First-principles data

When PuMnPbO₆ (P3̄1c, #163) is calculated with r2SCAN, the V/N is 14.3 Å³ per atom. When AuYBaTe₃ (P2₁/m, #11) is calculated with r2SCAN+rVV10, the computed direct band gap is 0.67 eV and the computed band gap in the presence of spin-orbit coupling is 0.44 eV. We ran r2SCAN on Sn₂ZnAu (R3m, #160) and found that its nearest-neighbour Au–Zn distance is 2.59 Å, its nearest-neighbour Zn–Sn distance is 2.80 Å and its nearest-neighbour Au–Sn distance is 2.83 Å. When Mg2NbPt3Sb3 (Cc) is calculated with r2SCAN, the number of electrons in occupied 4d states per Nb atom is 4.2, the VBM-referenced center of mass of the occupied Nb 4d partial DOS is -3.06 eV, the number of electrons in occupied 5d states per Pt atom is 9.1, the VBM-referenced center of mass of the occupied Pt 5d partial DOS is -4.33 eV, the number of electrons in occupied 5s states per Sb atom is 1.7 and the VBM-referenced center of mass of the occupied Sb 5s partial DOS is -10.32 eV. We ran r2SCAN+U on Mo₂TbNa₃O₆ (C2/m, #12) and found that its V/N is 12.4 Å³ per atom. We ran r2SCAN+rVV10 on HfTm₂Cs₂S₆ (C2/m, #12) (remark: 4f levels left out) and found that its hull distance is 0.0 meV/atom, its density is 5.13 g/cm³ and its formation energy with SOC is -2.102 eV/atom. When Zn₂Ag₉Sc₃ (Immm, #71) is calculated with r2SCAN, the average Sc Bader charge is 1.59 e, the average Ag Bader charge is -0.57 e and the average Zn Bader charge is 0.18 e. When ZnZr₈ (I4/mmm, #139) is calculated with r2SCAN, the ε_2^inter(3 eV) is 17 and the ε_2^inter(5 eV) is 7.0. We ran r2SCAN on AlNi₉Y₂ (Cmmm, #65) and found that its average Bader volume of Y is 14.2 Å^3, its average Bader volume of Ni is 14.1 Å^3 and its average Bader volume of Al is 7.0 Å^3. We ran r2SCAN on VUB₄ (Pbam, #55) and found that its 11 component of the elastic stiffness tensor in Voigt notation is 531 GPa, its 12 component of the elastic stiffness tensor in Voigt notation is 31.6 GPa, its 13 component of the elastic stiffness tensor in Voigt notation is 137 GPa, its 22 component of the elastic stiffness tensor in Voigt notation is 533 GPa, its 23 component of the elastic stiffness tensor in Voigt notation is 140 GPa and its 33 component of the elastic stiffness tensor in Voigt notation is 352 GPa. We ran r2SCAN on Pd4Cu3Zn (I4/mmm) and found that its number of electrons in occupied 4d states per Pd atom is 9.5, its mean energy of the filled palladium 4d states measured from the Fermi level is -2.64 eV, its number of electrons in occupied 3d states per Cu atom is 9.8, its mean energy of the filled copper 3d states measured from the Fermi level is -2.03 eV, its number of electrons in occupied 3d states per Zn atom is 10 and its mean energy of the filled zinc 3d states measured from the Fermi level is -6.98 eV. When CoZr₂P (Amm2, #38) is calculated with r2SCAN, the 11 component of the elastic stiffness tensor in Voigt notation is 224 GPa, the 12 component of the elastic stiffness tensor in Voigt notation is 129 GPa, the 13 component of the elastic stiffness tensor in Voigt notation is 88.7 GPa, the 22 component of the elastic stiffness tensor in Voigt notation is 227 GPa, the 23 component of the elastic stiffness tensor in Voigt notation is 86.8 GPa and the 33 component of the elastic stiffness tensor in Voigt notation is 273 GPa. We ran r2SCAN on Sn₂Ni₂La₃ (Immm, #71) and found that its DOS at E_F is 0.76 per eV per atom. We ran r2SCAN+rVV10 on C₃H₁₀N₉NaO₅ (Pc, #7) and found that its density of states effective mass of holes is 9.0 mₑ, its N_v at 300 K is 6.8e+20 per cm³ and its VB1–VB2 splitting is 0.00 eV. When V₂AmO₅ (Pmmn, #59) is calculated with r2SCAN+U, the net magnetization is 1.01 T. We ran r2SCAN on SrAgSe₂O₆ (C2/c, #15) and found that its formation energy from the elements is -1.30 eV/atom.